- non-crystalline In2O3, In atom (neighbours O at 2.16, 2.18, 2.19, 2.25, 2.29 and 2.46 Å; H at 2.11 Å; nearest metal In at 3.15 Å; 2.11 Å from the defect) at interstitial H (charge -1; as H on metal; nearest metals In at 2.1 Å, In at 2.2 Å, In at 2.4 Å, In at 2.5 Å and In at 3.2 Å): r²SCAN (remark: such values missed their lab check, which had only other elements; a learned potential made the glass; usually not the lowest form at this charge; includes a lasting rearrangement of the glass) quadrupole coupling constant C_Q of ¹¹⁵In 157 MHz, asymmetry parameter of the nuclear quadrupole interaction 0.62